Computed values

crystal  symmetry  system  functional  remark  result
PrNiSi  P4/nmm  -  PET-OMat-S (machine-learned potential)  -  volume 19 Å³ per atom
HfNi5As  P4/mmm  on the lattice of TiNi5As  vdW-DF2  -  DOS within ~0.2 eV of EF 0.441 states/eV per atom
Nb₂AlC MAX phase  P6₃/mmc  +1.2% uniaxial strain parallel to [112̄0]  PBEsol  -  DOS within ~0.2 eV of EF 0.396 states/eV per atom; energy difference ΔE with respect to the unstrained lattice 1.622 meV atom⁻¹; uniaxial stress (+ tensile, − compressive) 3.098 GPa
IrCoGe₂Si₂  R3̄m  -  MACE-MPA-0 (machine-learned potential)  -  C44 39.64 GPa; Poisson's ratio (Voigt–Reuss–Hill average) 0.401; speed of sound (longitudinal, polycrystalline) 5.009 km s⁻¹; transverse acoustic velocity vT in polycrystalline form 2.035 km s⁻¹; Debye temperature from elastic constants 276.5 K
YCr4C4  I4/m  -  PBEsol+DMFT  -  largest lasting magnetic moment of any d shell in the paramagnetic regime 0.311 μB; max. d-shell μ_inst 1.872 μB; quasiparticle mass enhancement factor m*/mb 1.307
NbIr  P4/mmm  -1% uniaxial strain parallel to [001]  r2SCAN  -  spectral reflectance at 589 nm 54.67 %; 193 nm refractive index 1.363; extinction coefficient at 193 nm 2.840
MoSi₄C₅  R3m  -  PBEsol+SOC  -  DOS within ~0.2 eV of EF 0.137 states/eV per atom
Mn3Pb  Pm-3m  -  r2SCAN  not the ground state  density ρ 8.471 g/cm³; average distance from each atom to its closest neighbor 2.954 Å; length of lattice vector a 4.178 Å; Pb-site bond length averaged over the 12 nearest neighbours 2.954 Å